Simulation summary

At the PBEsol level, GeSi₅ (Fmm2, #42) shows an E_form of 0.1 eV atom⁻¹.